Computed values

When intermetallic Hf2NbRh (space group No. 123) is calculated with DFT-r2SCAN, the electric field gradient V_zz at Hf is 2.57 ×10²¹ V/m², the Hf-site field-gradient asymmetry parameter is 0.00, the magnitude of the Hf quadrupole coupling constant is 210 MHz, the frequency of the uppermost Hf NQR line is 44.9 MHz, the electric field gradient V_zz at Nb is 8.55 ×10²¹ V/m² and the Nb-site field-gradient asymmetry parameter is 0.00.
We ran r2SCAN+U+rVV10 on Cr(NH3)2HP2O7·3H2O (space group No. 2) and found that its electric field gradient V_zz at Cr is -2.65 ×10²¹ V/m², its Cr-site field-gradient asymmetry parameter is 0.83, its magnitude of the Cr quadrupole coupling constant is 9.61 MHz and its frequency of the uppermost Cr NQR line is 5.33 MHz.